DFT results

formula  system  theory  remark  common logarithm of the forward-reaction rate coefficient in s⁻¹ at 250 °C
OH-terminated a-MoO3 (4.1 OH/nm²) as a model for molybdenum native oxide  reaction C2H5O* → C2H4 + OH* at a full inhibitor layer of ethanol (bound by EtOH + OH* → C2H5O* + H2O; 3.4 per nm²), lateral cell area: 1.46 nm²  transition-state theory on ωB97M-V//r²SCAN+rVV10  r2SCAN+rVV10 missed its lab check on layers' densities and losses; from a constrained structure, not a true saddle; one patch of a glass that a learned potential made; with estimated vibrations  -4.1
amorphous Al2O3 with 7.2 OH per nm²  reaction C2H2N3* + H* → triazole at a full inhibitor layer of 1,2,4-triazole (bound by triazole + OH* → C2H2N3* + H2O; 2.7 per nm²), 1.11 nm² cell  transition-state theory on ωB97M-V//r²SCAN+rVV10  r2SCAN+rVV10 missed its lab check on layers' densities and losses; one patch of a glass that a learned potential made; the slab has a lower form; with estimated vibrations  -9.5